First-principles data

layer of atomic O on the Al-terminated γ-TiAl(110) surface, indices of the four-atom cell, 10.2 O atoms/nm²; RPBE on rescaled rev-vdW-DF2 geometries (remark: the same calculation in rev-vdW-DF2 missed its lab check on pure metals); per-O average adsorption energy relative to gaseous H₂O minus gaseous H₂, negative if exothermic -1.58 eV
layer of atomic O on the Si-terminated MnP-type RhSi(011) surface, axes b < a < c, 5.1 O atoms/nm²; RPBE on rescaled rev-vdW-DF2 geometries (remark: the same calculation in rev-vdW-DF2 missed its lab check on pure metals; metastable, as a structure with a displaced host atom lies lower); per-O average adsorption energy relative to gaseous H₂O minus gaseous H₂, negative if exothermic 0.19 eV
Si-terminated ZrSi₂(021) surface covered by a layer of O atoms, axes c < a < b, 9.8 O atoms/nm²; BEEF-vdW on rescaled rev-vdW-DF2 geometries (remark: the same calculation in rev-vdW-DF2 missed its lab check on pure metals); per-O average adsorption energy relative to gaseous H₂O minus gaseous H₂, negative if exothermic -1.23 eV
a layer of atomic O on the Pd(111) surface, 15.1 O atoms/nm²; rev-vdW-DF2 (remark: this method missed its lab check on pure metals; metastable, as a structure with a displaced host atom lies over 1 eV lower); per-O average adsorption energy relative to gaseous H₂O minus gaseous H₂, negative if exothermic 2.00 eV
atomic O adsorbed as a layer on the Al- and Ru-terminated (110) face of RuAl, 5.3 oxygen atoms per square nanometer; RPBE on rescaled rev-vdW-DF2 geometries (remark: the same calculation in rev-vdW-DF2 missed its lab check on pure metals); per-O average adsorption energy relative to gaseous H₂O minus gaseous H₂, negative if exothermic -0.40 eV